When a C vacancy with N in place of Si beside it near the interface of SiO2 on the polar faces of 4H-SiC (distance from interface 1 3.8 Å, within 4H-SiC, (0001) Si-face in contact with SiO2) is calculated with HSE06 (remark: one site in one model; the defect moves or rebonds away from this site; a broken-symmetry spin state; this method missed its lab check), the isotropic hyperfine constant a_iso for C-13 on the atom carrying the most spin, charge state 0 is 70.8 MHz.